## MgCdZnSe3 [Cm, #8], neutral Se vacancy (next to 2 Cd, 1 Mg and 1 Zn), 36-atom cell, from the pure elements
HSE results
remark: doubtful: it includes the strain energy of another functional's geometry
formation energy: 3.15 eV

## Ni2InTe [Pbcm, #57], neutral Te vacancy, 32-atom cell, from the pure elements
GGA-PBEsol results
formation energy: 2.69 eV

## In2Ga3Al3N8 [Cm, #8], neutral N vacancy (site 1 of 8), 32-atom cell, from the pure elements
HSE results
remark: doubtful: it includes the strain energy of another functional's geometry
formation energy: 4.11 eV

## Co2Pt5Ni5 [C2/m], neutral Co vacancy, 36-atom cell, from the pure elements
GGA-PBEsol results
formation energy: 1.64 eV

## Ni2TeSe3, neutral Ni vacancy (next to 4 Se and 2 Te) in a sheet, 36-atom cell, from the pure elements
MACE-MPA-0 (machine-learned potential) results
formation energy: 1.20 eV

## Ba8RhAu4 [R-3m, #166], neutral Ba vacancy (3-fold site), 26-atom cell, from the pure elements
HSE results
remark: doubtful: it includes the strain energy of another functional's geometry
formation energy: 1.30 eV

## Mg3TiTa3N8 [R-3m], neutral Ta-on-Mg antisite, 30-atom cell, from the pure elements
r²SCAN results
formation energy: -0.38 eV

## Ca2LaN2 [R-3m, #166], neutral La-on-Ca antisite, 35-atom cell, from the pure elements
PET-OMat-S (machine-learned potential) results
remark: doubtful: it includes the strain energy of another functional's geometry
formation energy: -0.72 eV

## L10 TaIr, neutral Ta vacancy, 32-atom cell, Ta-rich
r²SCAN+SOC results
formation energy: 2.38 eV

## Bi3SbSe3Te3 [Cm, #8], neutral Sb-on-Bi antisite (site 1 of 3), 30-atom cell, from the pure elements
r²SCAN+D3(BJ) results
formation energy: 0.35 eV

## CaVB4 [P6/mmm, #191], neutral Ca vacancy, 24-atom cell, from the pure elements
GGA-PBEsol results
formation energy: 1.47 eV

## ScPd2Ni [P4/mmm, #123], neutral Pd vacancy, 32-atom cell, from the pure elements
PET-OMat-S (machine-learned potential) results
formation energy: 1.85 eV

## CdZn6Se7 [R3m, #160], neutral O interstitial, 42-atom cell, from the pure elements
MS1 results
remark: doubtful: it includes the strain energy of another functional's geometry
formation energy: 0.01 eV

## BaCu [R-3m, #166], neutral Ba vacancy, 28-atom cell, Ba-rich
r²SCAN results
formation energy: 1.88 eV

## Pb3SnSSe3 [Pmm2, #25], neutral Se vacancy (site 3 of 3), 32-atom cell, from the pure elements
HSE results
remark: doubtful
formation energy: 1.96 eV

## CsKO [C2/m], neutral K interstitial, 36-atom cell, from the pure elements
GGA-PBEsol results
formation energy: 0.51 eV

## TaAu4 [C2/m, #12], neutral H interstitial, 30-atom cell, Au-rich
LDA results
remark: doubtful: it includes the strain energy of another functional's geometry
formation energy: 0.47 eV

## GaAl3As2Sb2 [R3m, #160], neutral Al vacancy (site 3 of 3), 32-atom cell, from the pure elements
rVV10 results
remark: doubtful: it includes the strain energy of another functional's geometry
formation energy: 1.70 eV

## Ca2Pt3Cu [R-3m, #166], neutral Ca vacancy, 24-atom cell, from the pure elements
LDA results
formation energy: 2.64 eV

## In2GaAl3N6 [R3, #146], neutral N vacancy (site 1 of 4), 48-atom cell, from the pure elements
r²SCAN results
formation energy: 4.56 eV

## Ta4Mn5Al [P4/mmm, #123], neutral Ta vacancy (8-fold site), 40-atom cell, from the pure elements
r²SCAN+rVV10 results
remark: doubtful: it includes the strain energy of another functional's geometry
formation energy: 4.69 eV

## Sr6AuN [C2/m, #12], neutral N vacancy, 32-atom cell, from the pure elements
GGA-PBEsol results
formation energy: 1.51 eV

## YSc5AlN7 [Cm, #8], neutral N vacancy (site 1 of 7), 28-atom cell, from the pure elements
MS1 results
remark: doubtful: it includes the strain energy of another functional's geometry
formation energy: 3.90 eV

## Pb4Cd3SnSe8 [Pm, #6], neutral Se vacancy (site 5 of 8), 32-atom cell, from the pure elements
HSE results
formation energy: 1.93 eV

## TaIr5 [Cmmm], neutral Ta vacancy, 36-atom cell, Ta-rich
r²SCAN results
formation energy: 4.92 eV

## Y2RuIr3Ga4 [P-4m2, #115], neutral Ir-on-Ga antisite (site 1 of 3), 30-atom cell, from the pure elements
HSE results
remark: doubtful: it includes the strain energy of another functional's geometry
formation energy: 1.94 eV

## Zr6GaAl [P-6m2, #187], neutral Zr vacancy (site 1 of 2), 24-atom cell, from the pure elements
mBEEF results
remark: doubtful: it includes the strain energy of another functional's geometry
formation energy: 1.90 eV

## Y2Pt4InGa3 [P-4m2, #115], neutral Y-on-Ga antisite (8-fold site), 30-atom cell, from the pure elements
MS-PBEl results
remark: doubtful: it includes the strain energy of another functional's geometry
formation energy: 0.18 eV

## InGa3Al3N7 [R3m, #160], neutral Ga vacancy (site 2 of 3), 42-atom cell, from the pure elements
GGA-PBEsol results
formation energy: 7.44 eV

## CaMgRh2Ge2 [C2/m, #12], neutral Ca vacancy, 24-atom cell, from the pure elements
r²SCAN results
formation energy: 3.55 eV

## AgIn3As2Se2 [P-4m2], neutral As vacancy, 32-atom cell, from the pure elements
r²SCAN+D3(BJ)+SOC results
formation energy: 2.89 eV

## Ti6CN2O3 [P-1, #2], neutral N vacancy, 36-atom cell, from the pure elements
LDA results
remark: doubtful: it includes the strain energy of another functional's geometry
formation energy: 4.90 eV